InAuSn in #139 by DFT-PBEsol → average volume per atom 22.6 A^3/atom
SrZrSe$_2$ in #194 by SevenNet-l3i5 (machine-learned potential) → average volume per atom 24.9 A^3/atom
Ba$_2$LiAuAs$_2$ in #187, -1% (10$\bar{1}$0) biaxial strain by DFT-PBEsol → average volume per atom 26.0 A^3/atom
IrRuCu2Al4 in P3m1 by PET-OMat-S (machine-learned potential) → average volume per atom 14.7 A^3/atom
marcasite-type ruthenium dinitride by DFT-HSE06 → average volume per atom 8.8 A^3/atom
BeZn3At8 in C2 by rVV10 → average volume per atom 39.4 A^3/atom
MgTiCu$_4$In$_2$ in #123 by AM05 → average volume per atom 15.1 A^3/atom
TaNb$_5$Ru$_2$ in #139 by DFT-r2SCAN → average volume per atom 16.9 A^3/atom